Computed values

HSE06 on r2SCAN geometries run on InN:O (P63mc, [O] = 2.0×10²¹ cm⁻³, 6.25% of N sites), periodic neutral impurities, r2SCAN lattice of the undoped host, spin-orbit coupling neglected (remark: not checked against measurements) finished: Fermi level above the conduction band edge (undoped host with as many electrons in rigid bands) = 2.099 eV, density of states at the Fermi level (undoped host with as many electrons in rigid bands) = 2.7e+21 per eV per cm³